When a (100) film of LaFeSi (about 8 Å thick (on the ordered crystal's own axes), with Li for the outermost La) is calculated with PBEsol, the magnetic moment is 0.51 μB per atom.